Simulation summary

At the PBE0@PBE level, Mg7 O8 Zn1 (space group P2/m, no. 10) (under 1.5 GPa) shows a theoretical smallest direct gap of 6.284 eV.
At the DFT (r2SCAN) level, B1 In1 P2 (space group R3m, no. 160) (-1% equibiaxial strain in (0001)) (remark: doubtful: the gap is so narrow that the bands may be crossed or inverted) shows a theoretical smallest direct gap of 0.441 eV.
At the DFT-PBE level, KSn2Cl5 (space group I4/mcm) (at 2 GPa) shows a theoretical smallest direct gap of 3.059 eV.
According to HSE06@PBE, Ba1 O6 Sn1 Sr1 Zr1 (space group F-43m, no. 216) (under uniaxial strain of +1.5% in the [001] direction) has a theoretical smallest direct gap of 6.045 eV.
According to DFT-PBEsol, Mg1 Se2 Zn1 (space group R3m, no. 160) has a theoretical smallest direct gap of 1.560 eV.
According to DFT-PBE, Br12 Cs4 Ga1 Nb1 (space group R-3m, no. 166) (under uniaxial strain of +1% in the [1-100] direction) has a theoretical smallest direct gap of 0.370 eV.
At the HSE06@PBE level, Ca2 Mo1 O8 W1 (space group C2, no. 5) shows a theoretical smallest direct gap of 5.114 eV.
According to DFT (LDA), Al3 As2 P1 (space group Imm2, no. 44) has a theoretical smallest direct gap of 1.476 eV.